PBEsol+SOC run on Cr2FePtNi2 (P4mm) finished: magnetic moment = 0.5 μB/atom